Computed values

- encounter complex of Mo(CO)₅ and SiH₂Cl₂ en route to the oxidative-addition product Mo(SiH₂Cl)Cl(CO)₅ in the gas phase, singlet spin state: r2SCAN-D4//ωB97X-D3(BJ) (remark: not checked against measurements) enthalpy at 298 K relative to the separated reactants -71.8 kJ/mol
- pre-abstraction complex for ZrCl₄ + SiH₃ → ZrCl₃ + SiH₃Cl (gas phase), multiplicity: doublet: PW6B95-D3(BJ)//ωB97X-D3(BJ) (remark: not checked against measurements) enthalpy at 298 K relative to the separated reactants -29.0 kJ/mol